Calculations on Im-3m Ta(110) on P4/nmm NdSF(001) with r²SCAN+rVV10 yield a shortest nearest-neighbour distance across the interface of 2.50 angstrom and an interfacial dipole energy of 0.32 eV.
Calculations on P4/nmm HfSiS(001) on R3m Sb2TeSe2(0001) with r²SCAN+rVV10 yield a shortest nearest-neighbour distance across the interface of 3.65 angstrom.
Calculations on molybdenum disilicide (101) grown on lanthanum fluoride selenide (10-10) with r²SCAN+rVV10 yield a shortest nearest-neighbour distance across the interface of 1.81 angstrom and an interfacial dipole energy of 1.63 eV.
Calculations on zirconium dihydride (101) grown on Ga7Te10 (01-12) with r²SCAN+rVV10 yield a shortest nearest-neighbour distance across the interface of 2.16 angstrom and an interfacial dipole energy of -1.33 eV.
Calculations on I4/mmm MoSi2(101) on F-43m GaSb(110) with r²SCAN+rVV10 yield a shortest nearest-neighbour distance across the interface of 2.42 angstrom and an interfacial dipole energy of 1.14 eV.
With r²SCAN+rVV10, we obtain for Nb5N6 (0001) grown on indium monosulfide (010) a shortest nearest-neighbour distance across the interface of 2.37 angstrom and an interfacial dipole energy of -2.76 eV.
Calculations on nickel antimonide (0001) grown on thulium nitride (100) with r²SCAN+rVV10 yield a shortest nearest-neighbour distance across the interface of 1.90 angstrom and an interfacial dipole energy of 1.42 eV.
Calculations on dititanium nitride (110) grown on erbium oxyselenide (01-11) with r²SCAN+rVV10 yield a shortest nearest-neighbour distance across the interface of 2.02 angstrom and an interfacial dipole energy of 0.77 eV.
With r²SCAN+rVV10, we obtain for TmMg (110) grown on BaMg2Bi2 (0001) a shortest nearest-neighbour distance across the interface of 2.84 angstrom and an interfacial dipole energy of 0.65 eV.
With r²SCAN+rVV10, we obtain for Pnma TiB(001) on Pm-3m SrTiO3(100) a shortest nearest-neighbour distance across the interface of 1.94 angstrom and an interfacial dipole energy of -0.27 eV.
With r²SCAN+rVV10, we obtain for HoHg (110) grown on SrBi2O4 (100) a shortest nearest-neighbour distance across the interface of 2.02 angstrom and an interfacial dipole energy of 1.96 eV.
Calculations on cubic lanthanum aluminate (100) grown on cubic carbon (100) with r²SCAN+rVV10 yield a shortest nearest-neighbour distance across the interface of 1.33 angstrom.